First-principles data

Pb2CdTeO6 (P21/c)
functional: r2SCAN
net magnetic moment μ: 0.0 μ_B/atom